Simulation summary

A thin (110)-oriented layer of CaYIr (thickness ~7 Å, Mg replacing the outermost Ca atoms) was studied in N12-SX, where its computed energy gap equals 0.00 eV.
ordered MgAs0.75P1.25 (space group P1) was studied in r2SCAN, where its computed energy gap equals 1.48 eV.
Within HSE06, Pd2Te3 (space group R-3) is found to have a computed energy gap of 0.00 eV.
Within WC, MgCdPbHgSe4 (space group I-4) is found to have a computed energy gap of 0.97 eV.
The (11-20) surface of TlTaF6 (space group R-3m) (3.9 Å film) was studied in PBEsol, where its computed energy gap equals 5.45 eV.
CuAgZnSnS4 (space group P21) was studied in revM06, where its computed energy gap equals 2.57 eV. Experimentally, CuAgZnSnS4 (phase not stated) has a band gap of 1.4 eV.
A thin (100)-oriented layer of AuIn8Bi2 (approximately 8 Å thick, indexed in the unit cell of the ordered structure) was studied in PBEsol, where its computed energy gap equals 0.00 eV.
A (010)-oriented surface of Fe4Co4PtNi (space group Amm2) (slab thickness = 7.2 Å) was studied in HSE06, where its computed energy gap equals 0.00 eV.
β-SrHN was studied in HSE12, where its computed energy gap equals 3.60 eV.
A (100)-oriented surface of Cs2CuAuI6 (space group I4/mmm) (slab thickness = 16.1 Å) was studied in HSE06, where its computed energy gap equals 1.60 eV.
TiNb2Mo2Co (space group I4/mmm) was studied in HISS, where its computed energy gap equals 0.00 eV.
Within PBEsol, Co10CuNi (space group Cm) (remark: doubtful: it relaxed to a cell whose proportions differ from the given one's by over 8%) is found to have a computed energy gap of 0.00 eV.
Within vdW-DF-cx, Ir6Al2B (space group Fm-3m) is found to have a computed energy gap of 0.00 eV.
Within N12-SX, In2GeTe6 (space group C2/c) is found to have a computed energy gap of 1.12 eV.
Within HSE06, Ba2SnGeO6 (space group P21) is found to have a computed energy gap of 4.48 eV.
The (010) surface of KTlO (space group C2/m) (3.6 Å film) was studied in PBEsol+D3(BJ), where its computed energy gap equals 1.79 eV.